Calculated properties

harmonic transition-state theory on rev-vdW-DF2 predicts that the surface reaction HCOOH* → HCO* + OH* on Rh(211) precovered with 1.7 (EtCp)/nm² (supercell area of 1.78 nm²) (remark: this method missed its lab check on clean surfaces' barriers) has a decadic logarithm of the forward rate coefficient in s⁻¹ at 200 °C of 6.2, a decadic logarithm of the forward rate coefficient in s⁻¹ at 300 °C of 7.2, a decadic logarithm of the forward rate coefficient in s⁻¹ at 400 °C of 7.9 and a log10 of the backward rate constant in site⁻¹ s⁻¹ at 300 °C and unit coverages of 2.0.